crystal	space group	system	method	result
Bi₂Sn₂Te₅	No. 164	at 300 K	r2SCAN+rVV10	cutoff frequency for 50% of the phonon heat transport 32 cm-1; cutoff frequency for 90% of the phonon heat transport 89 cm-1
CuCoCrO₄	No. 91	-	r2SCAN+U	r.m.s. amplitude of thermal vibration of O along the c-axis at T = 298 K 0.068 Å; u_rms,⊥c(O, 298 K) 0.064 Å